Calculated properties

Formula & System & Method & Remark & Result \\
\hline
the reaction CH3C(O)2CHC(CH2)O* + O* → CH3C(O)2CC(CH2)O* + OH* on Mo(111) & - & RPBE//rev-vdW-DF2 & not checked against measurements & reaction energy (each species adsorbed separately) 0.48 eV \\
α-quartz SiO$_{2}$(0001) surface with 9.7 F atoms/nm² & etch step (*O)2SiF2 + HF(g) + NH3(g) → (*O)SiF3 + *OH + NH3(g) (HF breaking the Si-O back bond, with NH3 as the proton's relay), 1.44 nm² slab model & rev-vdW-DF2//r²SCAN+rVV10 & not checked against measurements & reaction energy (from the separated reactants to the separated products) 0.00 eV; reaction energy (from the separated reactants to the separated products, at the best site found) -0.32 eV; reaction energy (from the separated reactants to the adsorbed products, before desorption) -0.70 eV \\
H$_{2}$* → 2 H* on Cp-precovered Ir(111) (1.2 Cp/nm²) & lateral cell area: 1.61 nm² & RPBE//rev-vdW-DF2 & not checked against measurements & reaction energy (each species adsorbed separately) -0.71 eV \\
the reaction N2H4* → NH2NH* + H* on Ru(10-15) precovered with 1.8 acac per nm² & 1.69 nm² cell, acac: acetylacetonate & r²SCAN+rVV10//rev-vdW-DF2 & not checked against measurements & reaction energy (each species adsorbed separately) -0.23 eV \\
the reaction cyclo[CCHCH(O)CHCH]* → CHCCHCHCHO* on Pt(111) & - & RPBE//rev-vdW-DF2 & not checked against measurements & reaction energy (each species adsorbed separately) -0.55 eV \\
reaction TiCpCl3* + SiH3* → TiCpCl2* + SiH3Cl* on Si/Ti-terminated Ti5Si3(0001) & - & r²SCAN+rVV10//rev-vdW-DF2 & this method puts whole depositions too far uphill; run without spin, with rev-vdW-DF2's change with spin added; the program warned about an electronic state; an adsorbate's ring lies on the surface, and has nearly left its metal & reaction energy (each species adsorbed separately) -1.04 eV \\
the reaction SiH2Cl2* → SiH2Cl* + Cl* on Co/Si-terminated CoSi2(110) & - & rev-vdW-DF2 & not checked against measurements & reaction energy (each species adsorbed separately) -0.94 eV \\
amorphous LaAlO3 & reaction Al-O + H2 → Al-H + H-O of one molecule with one Al-O bond, at one 1.76 Å bond picked as typical, with the attacked Al bonded to 4 O, and the leaving O to 2 Al and 1 La at angles of 113° and 125° to the bond & r²SCAN+rVV10 & this method missed its lab check on reaction energies; a learned potential made the glass; other bonds change too; the search is unsure in glasses with a metal; the attacked bond doesn't fully break & reaction energy (from the free gas and the empty glass, negative if favourable) 1.59 eV \\
bare InP(110) & etch step (*F)(*P)(*PF)2InF2 → the surface without it + InF3(g) (InF3 leaving; once the site has reacted with 3 F2), 1.47 nm² cell & RPBE//r²SCAN+rVV10 & not checked against measurements; it's only for a move to another site; other bonds change too & reaction energy (to the adsorbed products, before desorption) -0.02 eV \\
non-crystalline HfAl$_{2}$O$_{5}$ & reaction Hf-O + HCl → Hf-Cl + H-O of one molecule with one Hf-O bond, at one 3.89 Å bond picked for a low transition state and for a low product, with the attacked Hf bonded to 6 O, and the leaving O to 1 Al and 2 Hf at angles of 64°, 67° and 134° to the bond & PBE0-D3(BJ) on r²SCAN+rVV10 geometries & the same calculation in r2SCAN+rVV10 missed its lab check on reaction energies; a learned potential made the glass; other bonds change too; the search is unsure in glasses with a metal; the molecule falls apart with no barrier; the attacked bond doesn't fully break; counted from a lower form of the glass & reaction energy (from the free gas and the empty glass, negative if favourable) -0.79 eV \\
reaction ZrCpCl2* → ZrCpCl* + Cl* on Al-terminated D023-ZrAl3(110) & - & optB88-vdW//rev-vdW-DF2 & this method puts whole depositions too far uphill & reaction energy (each species adsorbed separately) -0.17 eV \\
Cl/Si(111) & reaction BH3(g) + Cl* → BH2* + HCl(g) (exchange with a surface group; the two bonds swap partners) at a surface Si atom, lateral cell area of 1.15 nm² & rev-vdW-DF2//r²SCAN+rVV10 & not checked against measurements & reaction energy (from the separated reactants to the separated products) 0.62 eV \\
hydroxylated α-Al$_{2}$O$_{3}$(0001) with 15.3 bridging OH/nm² & reaction O-H* + CoCp(CO)2 → O-Co(CO)2* + CpH (first ligand exchange), lateral cell area of 1.37 nm² & rev-vdW-DF2//r²SCAN+rVV10 & not checked against measurements; other bonds change too & reaction energy (from the separated reactants to the separated products) 0.73 eV \\
elementary step CH$_{2}$* → CH* + H* on the Si-terminated (10-12) surface of TaSi$_{2}$ at a preadsorbed Si coverage of 15.7 nm⁻² & lateral cell area: 1.53 nm² & optB88-vdW//rev-vdW-DF2 & not checked against measurements; the surface itself rearranges; the layer rearranges into a higher form than its reference, and a lower one may exist; an adsorbed state may be short-lived; the layer has a lower arrangement that the search missed; the layer is metastable & reaction energy (each species adsorbed separately) 0.27 eV \\
the reaction Si2H6* → SiH3SiH2* + H* on Si-terminated Mo3Si(110) precovered with 7.4 Br per nm² & 1.35 nm² cell & r²SCAN+rVV10//rev-vdW-DF2 & not checked against measurements; the layer rearranges into a higher form than its reference, and a lower one may exist; an adsorbed state may be short-lived & reaction energy (each species adsorbed separately) 0.13 eV \\
elementary step RuH(PF$_{3}$)$_{4}$* → RuH(PF$_{3}$)$_{3}$* + PF$_{3}$* on RuAl(110) with mixed Al/Ru termination & - & RPBE//rev-vdW-DF2 & this method puts whole depositions too far uphill & reaction energy (each species adsorbed separately) -1.52 eV \\
non-crystalline Al$_{2}$SiO$_{5}$ & reaction Al-O + HCl → Al-Cl + H-O of one molecule with one Al-O bond, breaking one 1.92 Å bond, chosen for its low saddle-point energy, between an attacked Al with 5 O ligands and a leaving O linking 3 Al at 124° and 127° to the bond & rev-vdW-DF2 on r²SCAN+rVV10 geometries & the same calculation in r2SCAN+rVV10 missed its lab check on reaction energies; a learned potential made the glass; the search is unsure in glasses with a metal & reaction energy (from the free gas and the empty glass, negative if favourable) -0.73 eV \\
AlN(000-1) covered with H & reaction AlCl3(g) + H* → AlCl2* + HCl(g) (exchange with a surface group; the molecule's Cl atom bonds to the surface group's H atom, and the rest of the molecule stays on the surface) at a surface N atom, θ(H) = 3/4 of atop sites, 1.00 nm² surface cell & r²SCAN+rVV10 & not checked against measurements & reaction energy (from the separated reactants to the separated products) -0.52 eV \\
surface reaction SiH$_{2}$I$_{2}$* → SiH$_{2}$I* + I* on CoSi (100), Co/Si-terminated, carrying 1.9 EtCp per nm² beforehand & lateral cell area: 1.56 nm² & optB88-vdW//rev-vdW-DF2 & not checked against measurements; it may split as it lands & reaction energy (each species adsorbed separately) -0.71 eV \\
reaction Sc(N(CH3)2)* → Sc(CH3NCH2)* + H* on Sc/Si-terminated ScSi(010) (axes c < a < b) & - & RPBE//rev-vdW-DF2 & this method puts whole depositions too far uphill & reaction energy (each species adsorbed separately) -0.33 eV \\
reaction Ti(CH3NCH2)(N(CH3)2)3* → Ti(N(CH3)2)3* + CH3NCH2* on Si/Ti-terminated C54-TiSi2(131) (axes a < b < c) & - & rev-vdW-DF2 & this method puts whole depositions too far uphill & reaction energy (each species adsorbed separately) -1.25 eV \\
reaction Hf(CH3)(Cp)* → Hf(CH3)* + (Cp)* on Si-terminated HfSi(210) (axes b < c < a) & - & optB88-vdW//rev-vdW-DF2 & this method puts whole depositions too far uphill & reaction energy (each species adsorbed separately) 1.41 eV \\
otherwise clean GaP(110) surface & reaction In(CH3)2* → InCH3* + CH3* (decomposition of an adsorbed fragment; the group's CH3 moves to a surface Ga atom that is three or more bonds from its site, and its In atom bonds to a surface Ga atom that is three or more bonds from its site) at two bonded surface atoms (Ga-CH3 and P-In(CH3)2), lateral cell area of 1.25 nm² & ωB97M-V//r²SCAN+rVV10 & not checked against measurements & reaction energy 0.45 eV; reaction energy (to the product, at the best site found) -0.50 eV \\
elementary step CF$_{3}$CCHC(CF$_{2}$)O* → CF$_{2}$CCHC(CF$_{2}$)O* + F* on the Al/Cu-terminated θ-CuAl$_{2}$(101) surface & - & optB88-vdW//rev-vdW-DF2 & not checked against measurements & reaction energy (each species adsorbed separately) -1.29 eV \\